At the GGA-PBE level, a (11-20)-oriented surface of Ge2SiC (P3m1, no. 156) (7.1 Å thick film) shows an ionization energy of 4.4 eV. At the DFT-LDA level, the (001) surface of CaF2 (Pnma) (13.9 Å film) shows an ionization energy of 8.0 eV. Experiment gives CaF2 (Fm-3m) an ionisation energy of 11.96 eV (printed as work function, counted from valence band top). According to GGA-PBEsol, a (110)-oriented surface of B3 titanium carbide (11.6 Å thick film) has an ionization energy of 3.5 eV. At the HSE06@PBE level, a 2D sheet of tin selenide shows an ionization energy of 4.3 eV. According to GGA-PBE, the (100) surface of MgZn4O5 (I-4) (14.4 Å film) has an ionization energy of 5.8 eV. According to r2SCAN+rVV10, a (11-20)-oriented surface of KInS2 (R-3m, no. 166) (7.9 Å thick film) has an ionization energy of 5.5 eV. According to GGA-PBEsol, a (11-20)-oriented surface of copper aluminum ditelluride (R-3m, no. 166) (4.0 Å thick film) has an ionization energy of 5.2 eV. According to HSE, a sheet of Zn2PBr (R3m) (2 layers) (remark: doubtful) has an ionization energy of 4.6 eV. At the GGA-PBEsol level, the (111) surface of fluorite CdF2 (Fm-3m) (15.8 Å film) shows an ionization energy of 8.3 eV. As measured, CdF2 (Fm-3m) has an ionisation energy of 11.7 eV (photoemission threshold, Ar-sputtered and annealed surface, UPS). According to r2SCAN+D3(BJ), a (001)-oriented surface of stranskiite (CuZn2As2O8) (18.8 Å thick film) has an ionization energy of 7.6 eV. At the WC level, a (11-20)-oriented surface of ordered Mg0.5Zn0.5O (R3m, no. 160) (4.9 Å thick film) shows an ionization energy of 5.5 eV. At the PBE+D3 level, a 2D sheet of B4N3P (R-3m, no. 166) (1 ML) (remark: doubtful) shows an ionization energy of 5.8 eV.